Ni3 Sb4 (C2/m), at 7.5 gigapascals by SCAN+rVV10 => reflectance (589 nm) 60.79 %, optical constant n at 589 nm 2.616, k (589 nm) 3.689, optical constant n at 193 nm 1.188, k (193 nm) 2.572